According to r²SCAN, an O atom (bonded to 1 In, 1 Ga and 1 Zn; to 1 In, 1 Ga and 2 Zn without the defect; 2.06 Å from the defect) at interstitial H (charge +1; as a hydroxyl; nearest metals In at 2.5 Å, Zn at 2.5 Å, Zn at 2.5 Å, Ga at 2.9 Å and In at 3.2 Å) in amorphous In-Ga-Zn oxide (In:Ga:Zn = 1:1:2) (remark: not checked against measurements; a learned potential made the glass; without the cell's charged background, about 0.2 eV higher per unit of positive charge; with the core hole its sign may differ) has a ΔE_B(O 1s, initial state) with respect to the pristine-film O average of 0.21 eV and an initial-state oxygen 1s core-electron binding energy minus that of the same atom without the defect of -0.10 eV.
At the r2SCAN+rVV10//rev-vdW-DF2 level, HF adsorbed on Si-terminated NbSi2(10-12) (remark: the same calculation in rev-vdW-DF2 missed its lab check on binding energies) shows a harmonic Gibbs free energy of adsorption at 10 Pa and 200 °C of 0.69 eV, a harmonic Gibbs free energy of adsorption at 10 Pa and 300 °C of 0.88 eV and a harmonic Gibbs free energy of adsorption at 10 Pa and 400 °C of 1.06 eV.
At the r2SCAN+rVV10//rev-vdW-DF2 level, breakdown of Rh(CH2CHCH2)(CO) already adsorbed on rhodium (111) into Rh(CO)* and CH2CHCH2* (remark: the same calculation in rev-vdW-DF2 missed its lab check; DFT didn't follow the whole path; the slab's lower magnetic state isn't used) shows an E_TS − E_IS, with the adsorbed reactant as initial state of 0.16 eV.
At the rev-vdW-DF2 level, cyclo[CH2CH2CH2CHCH]* → cyclo[CH2CH2CHCHCH]* + H* on Si-terminated C54-TiSi2(111) (remark: not checked against measurements) shows a reaction energy for separately adsorbed reactants and products of 0.39 eV.
At the r2SCAN on HSE06 geometries level, a substitutional Cd atom (Cd_Si) in diamond cubic Si [Fd-3m, no. 227] (charge -1, spin 1/2, about Cs symmetry, nucleus: Si with 4 Si at 2.35 to 2.36 Å, 3.72 Å from the atom with the most spin) (remark: sensitive to the k-mesh; the isotropic part lacks core polarization) shows an isotropic part of the ²⁹Si hyperfine tensor of -21.2 MHz and a b(²⁹Si) (A∥ = a + 2b) of -4.34 MHz.
At the LAK on r2SCAN geometries level, an O atom (bonded to 2 In and 1 Ga at 1.81 to 2.13 Å) in amorphous In-Ga-Zn-O (In:Ga:Zn = 2:1:1) (defect-free, quenched sample 5) (remark: such values missed their lab check; a learned potential made the glass) shows a ¹⁷O NMR quadrupolar coupling parameter C_Q of 4.69 MHz.
According to HSE06, missing O atom with F added, near the boundary of amorphous HfO2 on amorphous In2O3 (0.0 Å into the amorphous HfO2 from interface 1) (remark: one site in one model; shallow levels aren't counted) has a Fermi-level-independent charge state in the band gap of amorphous In2O3 of 1 e.
At the RPBE//rev-vdW-DF2 level, NCCN_ads on iridium (111) (remark: the same calculation in rev-vdW-DF2 missed its lab check) shows a formation energy referenced to gas-phase NH3, CH4 and H2 of 6.18 eV.